Simulation summary

## rhombohedral SnCdPb2Te4 in R3m, rhombohedral
r2SCAN+rVV10 results
theoretical widest gap near the Fermi level: 0.285 eV
theoretical gap between filled and empty levels: 0.285 eV

## zinc silicate phase II
r2SCAN results
onset of strong absorption (10 per μm): 5.013 eV
reflectance at 589 nm: 8.048 %
refractive index at 589 nm: 1.792
extinction coefficient at 589 nm: 0.000
refractive index at 193 nm: 1.951
extinction coefficient at 193 nm: 0.268
measured: Zn2SiO4 (willemite, R-3): refractive index = 1.69 (at 589 nm, single value)

## molybdenum, Cd_Mo, 1-in-32 replacement
HSE06 results
remark: doubtful
density of states within about 0.4 eV of the Fermi level: 0.445 states/eV per atom

## cubic Sb5Se8 in F-43m, cubic
PBEsol results
density of states within about 0.4 eV of the Fermi level: 0.251 states/eV per atom

## Cu2ZnAlGa in Fmm2
r2SCAN results
volume: 14 Å³/atom

## monoclinic GaInCdSe2Te2 in C2, monoclinic, neutral Ga_In, 35 atoms/cell
LC-ωPBE+SOC results
theoretical widest gap near the Fermi level: 5.887 eV
theoretical gap between filled and empty levels: 5.887 eV

## monoclinic SnGe5Te6 in Pm, monoclinic, neutral V_Te (site 3 of 4), 24 atoms/cell
HSE06 results
theoretical widest gap near the Fermi level: 0.358 eV
theoretical gap between filled and empty levels: 0.000 eV

## Zr3Te in P4/mmm
SevenNet-0 (machine-learned potential) results
bulk modulus: 109 GPa

## orthorhombic MnCu2GeSe4 in Pmn2_1, orthorhombic, neutral V_Ge, relative to the pure elements, supercell of 32 atoms
r2SCAN results
formation energy: 2.2 eV

## tetragonal GaZn7La2 in P-4m2, tetragonal, neutral V_Zn (site 3 of 5), 30 atoms/cell
PBEsol results
density of states within about 0.4 eV of the Fermi level: 0.588 states/eV per atom

## trigonal Mn2TiO6(10-10) surface in P-31m, trigonal, 8.3 Å thick
HSE06 results
remark: not the ground state
magnetic moment: 0.7 μB/atom

## SrCaAg in C2/m, (001) surface, 14.5 Å film
r2SCAN+SOC results
work function: 2.7 eV